Computed values

Q: What does HSE06+rVV10 on r2SCAN+rVV10 geometries give for one Mg atom on free-standing monolayer h-BN with a six-atom hole (one ring) (remark: the same calculation in r2SCAN+rVV10 missed its lab check)?
A: The adsorption energy at the most stable site, relative to the isolated atom (positive = bound) is 3.76 eV and the energy relative to an adatom on the pristine sheet at its deepest site is -3.59 eV.

Q: What does r2SCAN+rVV10 give for a C atom (in C3H11HfO6Ti; bonded to 3 H and O; one of 3 alike) of the adsorbed product of the step Hf-O-H* + Ti(OMe)4 → Hf-O-Ti(OMe)3* + MeOH (earlier: HfCl4 binds at O-H and loses Cl as HCl, then H2O replaces the grafted group's Cl with OH, releasing HCl (three times)) on (101) surface of α-cristobalite SiO2 with a single-silanol density of 4.9 nm⁻² (adsorption density 0.61 nm⁻²) (remark: the product may have lower forms)?
A: The bond length d(C-H) is 1.09 Å, the bond length d(C-O) is 1.40 Å and the height h above the top non-H atom of the adsorbate-free slab is 4.8 Å.